Compound; Space group; Method; Volume [Å³ per atom]
Mg2PbSiBi4; I-4, tetragonal; HSE06; 35.9